At the r²SCAN level, orthorhombic Sr₂Si [Pnma] shows a rms displacement along one axis at 0 K (Sr) of 0.049 Å and a rms displacement along one axis at 0 K (Si) of 0.060 Å.

At the r²SCAN level, Zn₄SeS₃ [P4̄3m] shows a rms displacement along one axis at 0 K (Zn) of 0.047 Å, a rms displacement along one axis at 0 K (Se) of 0.041 Å and a rms displacement along one axis at 0 K (S) of 0.049 Å.